Computed values

formula & space group & case & theory & remark & result & expt. \\
\hline
ordered YIn$_{0.5}$Ga$_{0.5}$O$_3$ & P$\bar{6}$m2 & - & r²SCAN & - & m$_e$* 0.40 m₀ & - \\
Re2S3Se & - & sheet & PBEsol & doubtful: the cells may differ in a second way, such as a distortion that only some of them made, so their differences needn't come from the stated change & mean density of states in a window of roughly ±0.2 eV centred on E$_F$ 0.224 states/eV per atom & - \\
LiCo3O6 & C2/m & -1% biaxial strain in the (001) plane & vdW-DF-C09 & - & atomic volume 9.5 Å³/atom & - \\
PtPdSe2S2 & - & sheet, +1.6% biaxial strain in its plane & AM05 & - & m$_e$* 0.60 m₀ & - \\
Ba1 Hf1 O6 Sn1 Sr1 & Pmmm & - & MACE-MPA-0 (machine-learned potential) & - & min. optical phonon freq. at Γ (imag. as negative) -56.13 cm^-1 & - \\
alpha-NaCoO$_2$ & - & - & GLLB-SC & - & theoretical smallest valence-to-conduction band gap at the same k-point 2.530 eV & - \\
NaCl-type AgCl & - & (110) biaxial strain, ε = +1.5% & PBEsol & - & strain energy 1.013 meV per atom; mean in-plane stress σ$_∥$ (positive = tensile) 0.571 GPa & - \\
WNbCN & R3m & on the lattice of TaNbCN & PBE & - & average nearest-neighbor distance ⟨d$_{NN}$⟩ 2.167 Å; average of the 6 shortest interatomic distances from the W site 2.235 Å & - \\
HfZr2NbO8 & Pmm2 & +2% biaxial strain in the (001) plane & SCAN & doubtful & mean density of states in a window of roughly ±0.4 eV centred on E$_F$ 0.247 states/eV per atom & - \\
alpha-quartz SiO$_2$ & - & (0001) biaxial strain, ε = -1% & PBEsol & - & static relative permittivity 4.7 & unstrained SiO2 (quartz, P3121): static permittivity 4.5 (approximate) \\
beta-SnSe & - & (010) biaxial strain, ε = +2% & rev-vdW-DF2 & - & first-shell Se bond distance (max.) 3.083 Å; out-of-plane strain ε$_⊥$ for the (010) orientation -0.455 % & - \\
Co1 La2 O4 & I4/mmm & (001) biaxial strain, ε = +2.4% & PBEsol & - & net spin moment 0.25 μB/atom & - \\
half-Heusler ZrCoBi & - & +1.5% uniaxial deformation along [110] & PBEsol & - & min. optical phonon freq. at Γ (imag. as negative) 174.4 cm^-1; ε$_∞$ (isotropic average) 20.25; n$_{avg}$ (long-wavelength limit, mean over directions) 4.500 & - \\
Hf3S4Se2 & - & sheet, +0.5% uniaxial strain in its plane, at right angles to a shortest lattice vector & PBE & - & ionisation energy 5.95 eV & - \\
ordered In$_{0.25}$Ga$_{0.75}$Se$_{0.5}$S$_{0.5}$ & P3m1 & (0001) biaxial strain, ε = +1% & PBE+D3(BJ) & - & cell parameter a 3.793 Å; lattice constant c 15.81 Å; density 4.604 g/cc; average nearest-neighbor distance ⟨d$_{NN}$⟩ 2.470 Å; shortest Ga nearest-neighbour distance 2.408 Å; first-shell Ga bond distance (max.) 2.618 Å & - \\
I4 Zr1 & P2/c & - & SevenNet-0+D3(BJ) (machine-learned potential) & - & atomic volume 38.3 Å³/atom & - \\
HfN & P63/mmc & - & r²SCAN & - & density 13.89 g/cc; average nearest-neighbor distance ⟨d$_{NN}$⟩ 2.259 Å; cell parameter a 3.134 Å; lattice constant c 5.412 Å; average of the 6 shortest interatomic distances from the Hf site 2.259 Å & HfN (cubic, Fm-3m): density 13.94 g/cm³ (theoretical density) \\
Ag4 Au1 Cu1 In2 & Pmm2 & - & SevenNet-0 (machine-learned potential) & - & bulk elastic modulus 89 GPa & - \\
Ir3Ge7-type Mo$_3$Sb$_7$ & - & at 1 gigapascals & PW91 & doubtful & mean density of states in a window of roughly ±0.4 eV centred on E$_F$ 0.722 states/eV per atom & - \\
O8 Ta3 W1 & Immm & at 20 gigapascals & PBEsol & - & cell parameter a 5.500 Å; b-axis length 6.866 Å; lattice constant c 6.884 Å; density 10.92 g/cc; average nearest-neighbor distance ⟨d$_{NN}$⟩ 1.954 Å & - \\
CsCl-type ScAl & - & - & rev-vdW-DF2 & - & mean density of states in a window of roughly ±0.2 eV centred on E$_F$ 0.422 states/eV per atom; mean magnitude of the group velocity on the Fermi surface 4.449 10⁵ m/s; Hill shear modulus 39.62 GPa; Hill-averaged Young's modulus 101.4 GPa; elastic modulus C$_{11}$ 90.40 GPa; elastic modulus C$_{12}$ 69.69 GPa & - \\
Li1 Te4 Ti2 & Fd$\bar{3}$m & - & MACE-MPA-0 (machine-learned potential) & - & bulk elastic modulus 42 GPa & - \\
Ir1 Ni3 Si8 & P4/mmm & - & PBEsol & - & formation energy from the elements -0.50 eV/atom & - \\
Al4 Co1 Ni1 Pt2 & Pm & - & MACE-MPA-0 (machine-learned potential) & - & Hill shear modulus 65.71 GPa; Hill-averaged Young's modulus 174.2 GPa; Voigt-Reuss-Hill Poisson ratio ν$_{VRH}$ 0.326; polycrystalline P-wave velocity 5.174 km/s; transverse sound velocity v$_t$ of the polycrystalline aggregate 2.631 km/s; θ$_D$^el 369.0 K & - \\